Calculated properties

Formula	Space group	Functional	Proportion of atoms other than O and H forming aqueous or gaseous species at 0.8 V and pH 1 [%]	Volume of oxygen-bearing solid decomposition products relative to the original volume at 0.8 V and pH 1	Pourbaix decomposition energy at pH 1 and 0.8 V [eV per atom]
trigonal BiPt2Te3	#156	a Pourbaix diagram	67	0.0	0.65